compound  space group  functional  result
BaScO3  Pm-3m  r²SCAN  reflectivity difference ΔR between polarisations at λ = 633 nm 0 points; ⟨ε_2^inter⟩ (λ = 800–2500 nm) 3.1; average 700–1350 nm optical absorption per particle volume for a small spherical nanoparticle in water 30.0 μm² per μm³; average 400–700 nm optical absorption per particle volume for a small spherical nanoparticle in water 7.1 μm² per μm³
Bi2Ca3O  Cmcm, #63  r2SCAN+rVV10  reflectivity difference ΔR between polarisations at λ = 633 nm 86 points; ⟨ε_2^inter⟩ (λ = 800–2500 nm) 0.6; average 700–1350 nm optical absorption per particle volume for a small spherical nanoparticle in water 11.4 μm² per μm³; average 400–700 nm optical absorption per particle volume for a small spherical nanoparticle in water 23.0 μm² per μm³
Au5Sr7  C2/m, #12  r2SCAN+rVV10  reflectivity difference ΔR between polarisations at λ = 633 nm 8 points; ⟨ε_2^inter⟩ (λ = 800–2500 nm) 29.6; average 700–1350 nm optical absorption per particle volume for a small spherical nanoparticle in water 6.1 μm² per μm³; average 400–700 nm optical absorption per particle volume for a small spherical nanoparticle in water 59.5 μm² per μm³
TaSmN2  P63/mmc, #194  r²SCAN  reflectivity difference ΔR between polarisations at λ = 633 nm 6 points; ⟨ε_2^inter⟩ (λ = 800–2500 nm) 13.5; average 700–1350 nm optical absorption per particle volume for a small spherical nanoparticle in water 3.06 μm² per μm³; average 400–700 nm optical absorption per particle volume for a small spherical nanoparticle in water 17.8 μm² per μm³
Au2Ba3O  Cmcm, #63  r2SCAN+rVV10  reflectivity difference ΔR between polarisations at λ = 633 nm 50 points; ⟨ε_2^inter⟩ (λ = 800–2500 nm) 19.0; average 700–1350 nm optical absorption per particle volume for a small spherical nanoparticle in water 17.0 μm² per μm³; average 400–700 nm optical absorption per particle volume for a small spherical nanoparticle in water 21.9 μm² per μm³
ZrY2N3  P-3m1, #164  r²SCAN  reflectivity difference ΔR between polarisations at λ = 633 nm 34 points; ⟨ε_2^inter⟩ (λ = 800–2500 nm) 12.5; average 700–1350 nm optical absorption per particle volume for a small spherical nanoparticle in water 28.8 μm² per μm³; average 400–700 nm optical absorption per particle volume for a small spherical nanoparticle in water 13.6 μm² per μm³
Tl2Cs4O  R-3m, #166  r²SCAN  reflectivity difference ΔR between polarisations at λ = 633 nm 8 points; ⟨ε_2^inter⟩ (λ = 800–2500 nm) 5.0; average 700–1350 nm optical absorption per particle volume for a small spherical nanoparticle in water 3.1 μm² per μm³; average 400–700 nm optical absorption per particle volume for a small spherical nanoparticle in water 30.4 μm² per μm³
Sc5AsSe5  C2/m, #12  r²SCAN  reflectivity difference ΔR between polarisations at λ = 633 nm 2 points; CIELAB a* − b* 8.6
Sc3Se4  C2/m, #12  r2SCAN+rVV10  reflectivity difference ΔR between polarisations at λ = 633 nm 5 points; ⟨ε_2^inter⟩ (λ = 800–2500 nm) 3.4; average 700–1350 nm optical absorption per particle volume for a small spherical nanoparticle in water 12.7 μm² per μm³; average 400–700 nm optical absorption per particle volume for a small spherical nanoparticle in water 7.7 μm² per μm³
YCI  C2/m, #12  r²SCAN  reflectivity difference ΔR between polarisations at λ = 633 nm 63 points
cubic VSrO3  Pm-3m, #221  r²SCAN  reflectivity difference ΔR between polarisations at λ = 633 nm 0 points; ⟨ε_2^inter⟩ (λ = 800–2500 nm) 0.143; average 700–1350 nm optical absorption per particle volume for a small spherical nanoparticle in water 21.7 μm² per μm³; average 400–700 nm optical absorption per particle volume for a small spherical nanoparticle in water 3.0 μm² per μm³
Li3F2  R-3m  r2SCAN+rVV10  reflectivity difference ΔR between polarisations at λ = 633 nm 88 points